Computed values

r²SCAN ΔSCF on r²SCAN+rVV10 geometries gives a surface Ir atom (bonded to O and 9 Ir, and to Cl of the adsorbate; 1.2 Å below the adsorbate-free surface's top heavy atom) beside reacted MoOCl4 (split into Cl3MoO (on Ir and O) and Cl (on Ir)) on Ir(111)-(2×2) with 0.25 ML of O in fcc sites (coverage 0.98 × 10¹⁴ cm⁻²) (remark: its lab check passed, but had no case like this; other products may be lower) a BE(Ir 4f7/2) relative to the Fermi edge with single-line experimental calibration of 60.73 eV, an Ir 4f7/2 relative binding energy (substrate line set to zero) of -0.08 eV, an Ir 4f7/2 initial-state shift vs. the substrate line of -0.05 eV and a final-state relaxation term in BE(Ir 4f7/2) − BE(substrate Ir 4f7/2) of -0.03 eV.